- InTl₃O₃ (No. 11): r2SCAN+rVV10 electrons per atom (filled shells, Tl 6s) 1.6, band centre from the valence band top (filled shells, Tl 6s) -3.89 eV, electrons per atom (filled shells, Tl 6p) 0.9, band centre from the valence band top (filled shells, Tl 6p) -3.14 eV, electrons per atom (filled shells, In 5s) 0.6, band centre from the valence band top (filled shells, In 5s) -4.98 eV
- Cu₂Bi₅Cs₃S₁₀ (No. 58): r2SCAN+rVV10 electrons per atom (filled shells, Cs 5p) 6.0, band centre from the valence band top (filled shells, Cs 5p) -8.75 eV, electrons per atom (filled shells, Bi 6s) 2.0, band centre from the valence band top (filled shells, Bi 6s) -10.65 eV, electrons per atom (filled shells, Bi 6p) 2.2, electrons per atom (filled shells, Cu 3d) 9.8